Compound, Space group, Theory, Largest atomic moment [μB], Magnetisation [T], Size of the spin polarisation at Fermi level [%], Lead of parallel spins over the best other order [meV per magnetic atom]
AlN₃Ti₂V₂, "P6₃/mmc, no. 194", r2SCAN+rVV10, 0.89, 0.00, 0.00, -51